Computed values

Formula	Symmetry	Theory	Remark	net magnetic moment μ [Bohr magnetons per atom]
cementite-type Pd₃P	-	DFT (PBE)	-	0.0
CaYAs	Pnma	DFT (PBE)	-	0.6
NbMnNi2	Fm-3m	DFT (r2SCAN)	-	1.3
Mg2Cu2ZnSi	Cmcm	DFT (r2SCAN)	-	0.0
vanadium iron boride VFe₂B₂	Pmmn	DFT (r2SCAN)	the magnetic order is undecided	1.0
Ni-Ga compound Ni₉Ga₇	Immm	DFT (r2SCAN)	-	0.0
Cs3TaS4	Pnma	hybrid DFT (HSE06)	-	0.0
VBa₂O₃F₃	Cm	DFT (r2SCAN)	-	0.0
Ta-Ir-Cu compound Ta₃Ir₇Cu₁₀	P4/mmm	DFT (PBE)	-	0.0
uranium rhenium boride URe₃B₂	P6/mmm	DFT (r2SCAN)	-	0.3
thorium chromium hydride ThCrH₈	Amm2	DFT (r2SCAN)	-	0.2
W-Co compound WCo	P4/mmm	DFT (r2SCAN)	-	0.0